RbY2TlSe4 (P-6m2)
functional: SG4
hole mass (harmonic mean over directions): 0.601 m_e

KHSeO3 (P-1)
functional: PBEsol
remark: doubtful
hole mass (harmonic mean over directions): 2.846 m_e

AgSeO2F (P2_1/m)
functional: SOGGA11
remark: doubtful
hole mass (harmonic mean over directions): 2.641 m_e

PbHg2SeTe2 (Cm)
functional: GLLB-SC
hole mass (harmonic mean over directions): 0.673 m_e

NaCu2VS4 (P-42m), uniaxial ε_[110] = +2.4%, ε⊥ = 0
functional: PBEsol
remark: doubtful
hole mass (harmonic mean over directions): 0.812 m_e

C10H4Br2N4S4 (P2_1/c), at a pressure of 3 GPa
functional: r2SCAN+rVV10
hole mass (harmonic mean over directions): 1.036 m_e

C6HF5O (Cc)
functional: LDA
remark: doubtful
hole mass (harmonic mean over directions): 6.127 m_e

MgPb3SnTe5 (R3m)
functional: PBEsol
hole mass (harmonic mean over directions): 0.110 m_e

ordered Mo0.25W0.75S2 (Imm2), uniaxial ε_[100] = -1.5%, ε⊥ = 0
functional: rev-vdW-DF2
hole mass (harmonic mean over directions): 0.741 m_e
energy relative to the unstrained cell: 3.321 meV/atom
uniaxial stress, positive in tension: -3.807 GPa

HfSn2S6 (P-31m)
functional: rev-vdW-DF2
hole mass (harmonic mean over directions): 0.550 m_e

Se2S (P21), -1.2% biaxial strain in the (001) plane
functional: rev-vdW-DF2
remark: doubtful: it relaxed to a cell whose proportions differ from the given one's by over 8%
hole mass (harmonic mean over directions): 0.591 m_e
energy relative to the unstrained cell: 0.866 meV/atom
mean in-plane stress, positive in tension: -0.374 GPa

LiBa2CuO4 (P4/mmm)
functional: N12
remark: doubtful: the gap is so narrow that the bands may be inverted
hole mass (harmonic mean over directions): 1.207 m_e

Ag3AuHg2O8 (P-1), +1% [100] uniaxial strain
functional: r2SCAN
remark: doubtful
hole mass (harmonic mean over directions): 3.774 m_e

C2H6S2 (P212121)
functional: r2SCAN+D3(BJ)
hole mass (harmonic mean over directions): 3.664 m_e

In2Ga3P5 (Imm2), -0.8% biaxial strain in the (100) plane
functional: r2SCAN+D4
hole mass (harmonic mean over directions): 0.224 m_e
energy relative to the unstrained cell: 1.546 meV/atom
mean in-plane stress, positive in tension: -1.415 GPa

Sc2AlBN4 (Pm), in the Ga2AlBN4 lattice
functional: PBEsol
hole mass (harmonic mean over directions): 0.932 m_e

β-magnesium molybdate (C2/m), uniaxial ε_[100] = +4.5%, ε⊥ = 0
functional: r2SCAN
remark: doubtful
hole mass (harmonic mean over directions): 6.304 m_e

C6H6S6 (P21/c), +2.4% uniaxial strain along [010]
functional: r2SCAN+D4
remark: doubtful
hole mass (harmonic mean over directions): 3.669 m_e

mixed-valence perovskite CsAuBr3, (001) biaxial strain, ε = -0.8%
functional: r2SCAN
hole mass (harmonic mean over directions): 0.175 m_e
energy relative to the unstrained cell: 0.719 meV/atom
mean in-plane stress, positive in tension: -0.360 GPa

LiVSe2 (R3m), +1.5% biaxial strain in the (0001) plane
functional: M11-L
remark: doubtful: the gap is so narrow that the bands may be inverted
hole mass (harmonic mean over directions): 1.783 m_e

hafnium(IV) silicate (Cmmm), (010) biaxial strain, ε = +1.2%
functional: mBJ
hole mass (harmonic mean over directions): 1.998 m_e

TeSO4 (C2/c), at 2 GPa
functional: rev-vdW-DF2
hole mass (harmonic mean over directions): 2.797 m_e

AgIrS2 (P-3m1)
functional: r2SCAN
hole mass (harmonic mean over directions): 0.416 m_e
elastic constant C11: 186.3 GPa
elastic constant C12: 83.70 GPa
elastic constant C13: 83.28 GPa
elastic constant C33: 119.7 GPa

C20H14N4 (P-1), at a pressure of 3 GPa
functional: rVV10
hole mass (harmonic mean over directions): 1.577 m_e

Sr3NiN2O (P4/mmm), +1.5% biaxial strain in the (001) plane, other dimensions held
functional: PBEsol
remark: doubtful: the gap is so narrow that the bands may be inverted
hole mass (harmonic mean over directions): 0.846 m_e

C50H56F4N4O2 (P-1)
functional: LDA
hole mass (harmonic mean over directions): 2.447 m_e

Sc2CF2 (R-3m), +2.25% shear deformation between [11-20] and [0001]
functional: GLLB-SC
remark: doubtful
hole mass (harmonic mean over directions): 1.227 m_e

Ba4Al6O12Te (I-43m)
functional: rMS-RPBEl
remark: doubtful
hole mass (harmonic mean over directions): 2.395 m_e

GaAlSe3 (Cmc2_1), (010) biaxial strain, ε = +1.2%
functional: rev-vdW-DF2
hole mass (harmonic mean over directions): 0.430 m_e
energy relative to the unstrained cell: 2.706 meV/atom
mean in-plane stress, positive in tension: 1.589 GPa

CdAt2 (R-3m)
functional: LDA
hole mass (harmonic mean over directions): 0.607 m_e

CsAs4N3O6 (P6/mmm), +5.4% shear strain between [1-100] and [11-20]
functional: mBJ
remark: doubtful
hole mass (harmonic mean over directions): 2.886 m_e

YSc4GaN6 (P2/m), +4.5% uniaxial strain along [100]
functional: r2SCAN
hole mass (harmonic mean over directions): 0.401 m_e
energy relative to the unstrained cell: 21.57 meV/atom
uniaxial stress, positive in tension: 12.93 GPa